crystal; space group; system; theory; remark; result
Sc₄Ir₇Ge₆; Im-3m; at the r2SCAN equilibrium geometry; r2SCAN+SOC + Boltzmann transport with a constant mean free path; the same calculation in r2SCAN missed its lab check; ordinary low-field Hall coefficient RH at 295 K (negative for electrons) -0.201 ×10⁻¹⁰ m³/C
cubic YSn₃; -; at the r2SCAN equilibrium geometry; r2SCAN + Boltzmann transport with a constant mean free path; "this method missed its lab check; the mean Hall coefficient's sign depends on the scattering that is assumed; the bands' parts of the mean Hall coefficient nearly cancel, so unequal scattering could change even its sign"; ordinary low-field Hall coefficient RH at 295 K (negative for electrons) -0.511 ×10⁻¹⁰ m³/C
fluorite-type cobalt disilicide; -; at the r2SCAN equilibrium geometry; PBEsol + Boltzmann transport with a constant mean free path; the same calculation in r2SCAN missed its lab check; ordinary low-field Hall coefficient RH at 295 K (negative for electrons) 2.21 ×10⁻¹⁰ m³/C
Hf₂Ni₃Si₄; Cmce; structure optimized with r2SCAN, axes chosen so that b > c > a; PBEsol + Boltzmann transport with a constant mean free path; "the same calculation in r2SCAN missed its lab check; a component's sign depends on the scattering that is assumed; so anisotropic that a polycrystal's value can lie far from the mean"; "ordinary low-field Hall coefficient RH for B ∥ a at 295 K (negative for electrons) 7.00 ×10⁻¹⁰ m³/C; normal Hall coefficient at 295 K (low field along b, negative for n-type conduction) 2.06 ×10⁻¹⁰ m³/C; ordinary Hall coefficient R0 in the low-field limit (T = 295 K, H ∥ c, negative for electrons) -1.69 ×10⁻¹⁰ m³/C; orientationally averaged weak-field ordinary Hall coefficient at 295 K 2.46 ×10⁻¹⁰ m³/C"
Ta6S; P-1; r2SCAN structure, axes a < c < b; r2SCAN + Boltzmann transport with a constant mean free path; "this method missed its lab check; the mean Hall coefficient's sign depends on the scattering that is assumed; the bands' parts of the mean Hall coefficient nearly cancel, so unequal scattering could change even its sign"; orientationally averaged weak-field ordinary Hall coefficient at 295 K 3.35 ×10⁻¹⁰ m³/C
BaIrIn2; Cmcm; r2SCAN structure, axes a < c < b; r2SCAN + Boltzmann transport with a constant relaxation time; "this method missed its lab check on Hall coefficients for a constant mean free path; a component's sign depends on the scattering that is assumed; so anisotropic that a polycrystal's value can lie far from the mean"; "ordinary low-field Hall coefficient RH for B ∥ a at 295 K (negative for electrons) 0.963 ×10⁻¹⁰ m³/C; normal Hall coefficient at 295 K (low field along b, negative for n-type conduction) 4.59 ×10⁻¹⁰ m³/C; ordinary Hall coefficient R0 in the low-field limit (T = 295 K, H ∥ c, negative for electrons) 3.80 ×10⁻¹⁰ m³/C; orientationally averaged weak-field ordinary Hall coefficient at 295 K 3.12 ×10⁻¹⁰ m³/C"
LuPtGa; Pnma; relaxed using the r2SCAN functional, b the shortest axis and c the longest; PBEsol + Boltzmann transport with a constant mean free path; "the same calculation in r2SCAN missed its lab check; a component's sign depends on the scattering that is assumed; so anisotropic that a polycrystal's value can lie far from the mean"; "ordinary low-field Hall coefficient RH for B ∥ a at 295 K (negative for electrons) 2.01 ×10⁻¹⁰ m³/C; normal Hall coefficient at 295 K (low field along b, negative for n-type conduction) -0.106 ×10⁻¹⁰ m³/C; ordinary Hall coefficient R0 in the low-field limit (T = 295 K, H ∥ c, negative for electrons) -0.742 ×10⁻¹⁰ m³/C; orientationally averaged weak-field ordinary Hall coefficient at 295 K 0.387 ×10⁻¹⁰ m³/C"
Ta₅B₆; Cmmm; structure optimized with r2SCAN, axes chosen so that b > c > a; r2SCAN + Boltzmann transport with a constant relaxation time; this method missed its lab check on Hall coefficients for a constant mean free path; "ordinary low-field Hall coefficient RH for B ∥ a at 295 K (negative for electrons) -6.30 ×10⁻¹⁰ m³/C; normal Hall coefficient at 295 K (low field along b, negative for n-type conduction) -2.75 ×10⁻¹⁰ m³/C; ordinary Hall coefficient R0 in the low-field limit (T = 295 K, H ∥ c, negative for electrons) -1.21 ×10⁻¹⁰ m³/C; orientationally averaged weak-field ordinary Hall coefficient at 295 K -3.42 ×10⁻¹⁰ m³/C"
LuRh3B2; P6/mmm; r2SCAN structure; LAK + Boltzmann transport with a constant mean free path; "the same calculation in r2SCAN missed its lab check; may not be converged; so anisotropic that a polycrystal's value can lie far from the mean"; "ordinary low-field Hall coefficient RH for B ∥ a at 295 K (negative for electrons) 1.94 ×10⁻¹⁰ m³/C; ordinary Hall coefficient R0 in the low-field limit (T = 295 K, H ∥ c, negative for electrons) 2.17 ×10⁻¹⁰ m³/C; orientationally averaged weak-field ordinary Hall coefficient at 295 K 2.02 ×10⁻¹⁰ m³/C"
YNiGe₂; Cmcm; structure optimized with r2SCAN, axes chosen so that b > c > a; LAK + Boltzmann transport with a constant relaxation time; "the same calculation in r2SCAN missed its lab check on Hall coefficients for a constant mean free path; a component's sign depends on the scattering that is assumed"; "ordinary low-field Hall coefficient RH for B ∥ a at 295 K (negative for electrons) 4.58 ×10⁻¹⁰ m³/C; normal Hall coefficient at 295 K (low field along b, negative for n-type conduction) 0.327 ×10⁻¹⁰ m³/C; ordinary Hall coefficient R0 in the low-field limit (T = 295 K, H ∥ c, negative for electrons) 1.20 ×10⁻¹⁰ m³/C; orientationally averaged weak-field ordinary Hall coefficient at 295 K 2.04 ×10⁻¹⁰ m³/C"
Sr₃Rh₈B₆; Fmmm; r2SCAN-relaxed structure, a < b < c; HSE06 + Boltzmann transport with a constant relaxation time; the same calculation in r2SCAN missed its lab check on Hall coefficients for a constant mean free path; "ordinary low-field Hall coefficient RH for B ∥ a at 295 K (negative for electrons) 5.55 ×10⁻¹⁰ m³/C; normal Hall coefficient at 295 K (low field along b, negative for n-type conduction) 4.83 ×10⁻¹⁰ m³/C; ordinary Hall coefficient R0 in the low-field limit (T = 295 K, H ∥ c, negative for electrons) 6.77 ×10⁻¹⁰ m³/C; orientationally averaged weak-field ordinary Hall coefficient at 295 K 5.72 ×10⁻¹⁰ m³/C"
Pt5ZnP; P4/mmm; r2SCAN structure; PBEsol + Boltzmann transport with a constant relaxation time; the same calculation in r2SCAN missed its lab check on Hall coefficients for a constant mean free path; "ordinary low-field Hall coefficient RH for B ∥ a at 295 K (negative for electrons) 4.97 ×10⁻¹⁰ m³/C; ordinary Hall coefficient R0 in the low-field limit (T = 295 K, H ∥ c, negative for electrons) 2.27 ×10⁻¹⁰ m³/C; orientationally averaged weak-field ordinary Hall coefficient at 295 K 4.07 ×10⁻¹⁰ m³/C"
SrMgIn3; I-4m2; r2SCAN structure; LAK + Boltzmann transport with a constant relaxation time; "the same calculation in r2SCAN missed its lab check on Hall coefficients for a constant mean free path; so anisotropic that a polycrystal's value can lie far from the mean"; "ordinary low-field Hall coefficient RH for B ∥ a at 295 K (negative for electrons) -0.693 ×10⁻¹⁰ m³/C; ordinary Hall coefficient R0 in the low-field limit (T = 295 K, H ∥ c, negative for electrons) -0.600 ×10⁻¹⁰ m³/C; orientationally averaged weak-field ordinary Hall coefficient at 295 K -0.662 ×10⁻¹⁰ m³/C"
Zr5Sn3N; P63/mcm; r2SCAN structure; LAK + Boltzmann transport with a constant relaxation time; the same calculation in r2SCAN missed its lab check on Hall coefficients for a constant mean free path; "ordinary low-field Hall coefficient RH for B ∥ a at 295 K (negative for electrons) 0.571 ×10⁻¹⁰ m³/C; ordinary Hall coefficient R0 in the low-field limit (T = 295 K, H ∥ c, negative for electrons) 10.5 ×10⁻¹⁰ m³/C; orientationally averaged weak-field ordinary Hall coefficient at 295 K 3.89 ×10⁻¹⁰ m³/C"
ZrCuSi2; P4/nmm; r2SCAN structure; LAK + Boltzmann transport with a constant relaxation time; the same calculation in r2SCAN missed its lab check on Hall coefficients for a constant mean free path; "ordinary low-field Hall coefficient RH for B ∥ a at 295 K (negative for electrons) 4.84 ×10⁻¹⁰ m³/C; ordinary Hall coefficient R0 in the low-field limit (T = 295 K, H ∥ c, negative for electrons) 0.430 ×10⁻¹⁰ m³/C; orientationally averaged weak-field ordinary Hall coefficient at 295 K 3.37 ×10⁻¹⁰ m³/C"
alpha2-Au₃Zn; -; r2SCAN-optimized geometry, lattice parameters a > b > c; LAK + Boltzmann transport with a constant mean free path; the same calculation in r2SCAN missed its lab check; "ordinary low-field Hall coefficient RH for B ∥ a at 295 K (negative for electrons) 0.605 ×10⁻¹⁰ m³/C; normal Hall coefficient at 295 K (low field along b, negative for n-type conduction) 2.67 ×10⁻¹⁰ m³/C; ordinary Hall coefficient R0 in the low-field limit (T = 295 K, H ∥ c, negative for electrons) 2.07 ×10⁻¹⁰ m³/C; orientationally averaged weak-field ordinary Hall coefficient at 295 K 1.78 ×10⁻¹⁰ m³/C"
YCuP2; P4/nmm; r2SCAN structure; LAK + Boltzmann transport with a constant mean free path; "the same calculation in r2SCAN missed its lab check; the mean Hall coefficient's sign depends on the scattering that is assumed; so anisotropic that a polycrystal's value can lie far from the mean; numerically unsure, as it hardly conducts in one direction"; "ordinary low-field Hall coefficient RH for B ∥ a at 295 K (negative for electrons) 1.29 ×10⁻¹⁰ m³/C; ordinary Hall coefficient R0 in the low-field limit (T = 295 K, H ∥ c, negative for electrons) 2.08 ×10⁻¹⁰ m³/C; orientationally averaged weak-field ordinary Hall coefficient at 295 K 1.55 ×10⁻¹⁰ m³/C"
SrPdCd2; Cmcm; r2SCAN structure, axes a < c < b; LAK + Boltzmann transport with a constant mean free path; "the same calculation in r2SCAN missed its lab check; the mean Hall coefficient's sign depends on the scattering that is assumed; so anisotropic that a polycrystal's value can lie far from the mean"; "ordinary low-field Hall coefficient RH for B ∥ a at 295 K (negative for electrons) -1.01 ×10⁻¹⁰ m³/C; normal Hall coefficient at 295 K (low field along b, negative for n-type conduction) -0.623 ×10⁻¹⁰ m³/C; ordinary Hall coefficient R0 in the low-field limit (T = 295 K, H ∥ c, negative for electrons) 1.39 ×10⁻¹⁰ m³/C; orientationally averaged weak-field ordinary Hall coefficient at 295 K -0.080 ×10⁻¹⁰ m³/C"
Rh3Te8; R-3; r2SCAN structure; HSE06 + Boltzmann transport with a constant relaxation time; "the same calculation in r2SCAN missed its lab check on Hall coefficients for a constant mean free path; without dispersion, so weakly bound layers or chains may lie too far apart; so anisotropic that a polycrystal's value can lie far from the mean"; "ordinary low-field Hall coefficient RH for B ∥ a at 295 K (negative for electrons) -9.22 ×10⁻¹⁰ m³/C; ordinary Hall coefficient R0 in the low-field limit (T = 295 K, H ∥ c, negative for electrons) -14.2 ×10⁻¹⁰ m³/C; orientationally averaged weak-field ordinary Hall coefficient at 295 K -10.9 ×10⁻¹⁰ m³/C"
phi-AgIn2; I4/mcm; r2SCAN structure; PBEsol + Boltzmann transport with a constant relaxation time; "the same calculation in r2SCAN missed its lab check on Hall coefficients for a constant mean free path; the mean Hall coefficient's sign depends on the scattering that is assumed"; "ordinary low-field Hall coefficient RH for B ∥ a at 295 K (negative for electrons) -0.445 ×10⁻¹⁰ m³/C; ordinary Hall coefficient R0 in the low-field limit (T = 295 K, H ∥ c, negative for electrons) -1.13 ×10⁻¹⁰ m³/C; orientationally averaged weak-field ordinary Hall coefficient at 295 K -0.672 ×10⁻¹⁰ m³/C"
La₂H₅; I4₁/amd; at the r2SCAN equilibrium geometry; r2SCAN+SOC + Boltzmann transport with a constant mean free path; "the same calculation in r2SCAN missed its lab check; the mean Hall coefficient's sign depends on the scattering that is assumed"; "ordinary low-field Hall coefficient RH for B ∥ a at 295 K (negative for electrons) -5.84 ×10⁻¹⁰ m³/C; ordinary Hall coefficient R0 in the low-field limit (T = 295 K, H ∥ c, negative for electrons) 8.86 ×10⁻¹⁰ m³/C; orientationally averaged weak-field ordinary Hall coefficient at 295 K -0.939 ×10⁻¹⁰ m³/C"
CaPdIn; Pnma; relaxed using the r2SCAN functional, b the shortest axis and c the longest; HSE06 + Boltzmann transport with a constant mean free path; "the same calculation in r2SCAN missed its lab check; a component's sign depends on the scattering that is assumed; so anisotropic that a polycrystal's value can lie far from the mean"; "ordinary low-field Hall coefficient RH for B ∥ a at 295 K (negative for electrons) 3.65 ×10⁻¹⁰ m³/C; normal Hall coefficient at 295 K (low field along b, negative for n-type conduction) 0.781 ×10⁻¹⁰ m³/C; ordinary Hall coefficient R0 in the low-field limit (T = 295 K, H ∥ c, negative for electrons) 2.53 ×10⁻¹⁰ m³/C; orientationally averaged weak-field ordinary Hall coefficient at 295 K 2.32 ×10⁻¹⁰ m³/C"
Hf6NiSb2; P-62m; r2SCAN structure; HSE06 + Boltzmann transport with a constant relaxation time; "the same calculation in r2SCAN missed its lab check on Hall coefficients for a constant mean free path; so anisotropic that a polycrystal's value can lie far from the mean"; "ordinary low-field Hall coefficient RH for B ∥ a at 295 K (negative for electrons) -1.89 ×10⁻¹⁰ m³/C; ordinary Hall coefficient R0 in the low-field limit (T = 295 K, H ∥ c, negative for electrons) 45.1 ×10⁻¹⁰ m³/C; orientationally averaged weak-field ordinary Hall coefficient at 295 K 13.8 ×10⁻¹⁰ m³/C"
PbTaS₂; P6₃/mmc; at the r2SCAN equilibrium geometry; PBEsol + Boltzmann transport with a constant relaxation time; "the same calculation in r2SCAN missed its lab check on Hall coefficients for a constant mean free path; may not be converged; so anisotropic that a polycrystal's value can lie far from the mean"; "ordinary low-field Hall coefficient RH for B ∥ a at 295 K (negative for electrons) 2.52 ×10⁻¹⁰ m³/C; ordinary Hall coefficient R0 in the low-field limit (T = 295 K, H ∥ c, negative for electrons) 0.358 ×10⁻¹⁰ m³/C; orientationally averaged weak-field ordinary Hall coefficient at 295 K 1.80 ×10⁻¹⁰ m³/C"
LiAu₃Sn₄; P6₃mc; at the r2SCAN equilibrium geometry; LAK + Boltzmann transport with a constant relaxation time; "the same calculation in r2SCAN missed its lab check on Hall coefficients for a constant mean free path; so anisotropic that a polycrystal's value can lie far from the mean"; "ordinary low-field Hall coefficient RH for B ∥ a at 295 K (negative for electrons) 3.24 ×10⁻¹⁰ m³/C; ordinary Hall coefficient R0 in the low-field limit (T = 295 K, H ∥ c, negative for electrons) 6.52 ×10⁻¹⁰ m³/C; orientationally averaged weak-field ordinary Hall coefficient at 295 K 4.33 ×10⁻¹⁰ m³/C"
ZrPtAl; P-62m; at the r2SCAN equilibrium geometry; LAK + Boltzmann transport with a constant relaxation time; "the same calculation in r2SCAN missed its lab check on Hall coefficients for a constant mean free path; so anisotropic that a polycrystal's value can lie far from the mean"; "ordinary low-field Hall coefficient RH for B ∥ a at 295 K (negative for electrons) 5.86 ×10⁻¹⁰ m³/C; ordinary Hall coefficient R0 in the low-field limit (T = 295 K, H ∥ c, negative for electrons) 14.9 ×10⁻¹⁰ m³/C; orientationally averaged weak-field ordinary Hall coefficient at 295 K 8.87 ×10⁻¹⁰ m³/C"
NaSnS₂; R-3m; at the r2SCAN equilibrium geometry; HSE06 + Boltzmann transport with a constant relaxation time; "the same calculation in r2SCAN missed its lab check on Hall coefficients for a constant mean free path; the lattice has imaginary phonons at 295 K in one or more functionals; a component's sign depends on the scattering that is assumed; so anisotropic that a polycrystal's value can lie far from the mean"; "ordinary low-field Hall coefficient RH for B ∥ a at 295 K (negative for electrons) -3.46 ×10⁻¹⁰ m³/C; ordinary Hall coefficient R0 in the low-field limit (T = 295 K, H ∥ c, negative for electrons) -6.50 ×10⁻¹⁰ m³/C; orientationally averaged weak-field ordinary Hall coefficient at 295 K -4.47 ×10⁻¹⁰ m³/C"
YPd2Si2; I4/mmm; r2SCAN structure; LAK + Boltzmann transport with a constant relaxation time; the same calculation in r2SCAN missed its lab check on Hall coefficients for a constant mean free path; "ordinary low-field Hall coefficient RH for B ∥ a at 295 K (negative for electrons) 0.871 ×10⁻¹⁰ m³/C; ordinary Hall coefficient R0 in the low-field limit (T = 295 K, H ∥ c, negative for electrons) -1.09 ×10⁻¹⁰ m³/C; orientationally averaged weak-field ordinary Hall coefficient at 295 K 0.218 ×10⁻¹⁰ m³/C"
C15 NbBe₂; -; at the r2SCAN equilibrium geometry; LAK + Boltzmann transport with a constant mean free path; the same calculation in r2SCAN missed its lab check; ordinary low-field Hall coefficient RH at 295 K (negative for electrons) 2.21 ×10⁻¹⁰ m³/C
La2Rh2Cd; P4/mbm; r2SCAN structure; r2SCAN + Boltzmann transport with a constant relaxation time; this method missed its lab check on Hall coefficients for a constant mean free path; "ordinary low-field Hall coefficient RH for B ∥ a at 295 K (negative for electrons) -4.82 ×10⁻¹⁰ m³/C; ordinary Hall coefficient R0 in the low-field limit (T = 295 K, H ∥ c, negative for electrons) -11.4 ×10⁻¹⁰ m³/C; orientationally averaged weak-field ordinary Hall coefficient at 295 K -7.03 ×10⁻¹⁰ m³/C"
NaSn₂As₂; R-3m; at the r2SCAN equilibrium geometry; r2SCAN + Boltzmann transport with a constant mean free path; "this method missed its lab check; without dispersion, so weakly bound layers or chains may lie too far apart; the mean Hall coefficient's sign depends on the scattering that is assumed; so anisotropic that a polycrystal's value can lie far from the mean"; "ordinary low-field Hall coefficient RH for B ∥ a at 295 K (negative for electrons) 7.57 ×10⁻¹⁰ m³/C; ordinary Hall coefficient R0 in the low-field limit (T = 295 K, H ∥ c, negative for electrons) 2.11 ×10⁻¹⁰ m³/C; orientationally averaged weak-field ordinary Hall coefficient at 295 K 5.75 ×10⁻¹⁰ m³/C"
Zr₅AlPb₃; P6₃/mcm; at the r2SCAN equilibrium geometry; r2SCAN+SOC + Boltzmann transport with a constant mean free path; "the same calculation in r2SCAN missed its lab check; the mean Hall coefficient's sign depends on the scattering that is assumed; so anisotropic that a polycrystal's value can lie far from the mean"; "ordinary low-field Hall coefficient RH for B ∥ a at 295 K (negative for electrons) -1.05 ×10⁻¹⁰ m³/C; ordinary Hall coefficient R0 in the low-field limit (T = 295 K, H ∥ c, negative for electrons) 2.05 ×10⁻¹⁰ m³/C; orientationally averaged weak-field ordinary Hall coefficient at 295 K -0.018 ×10⁻¹⁰ m³/C"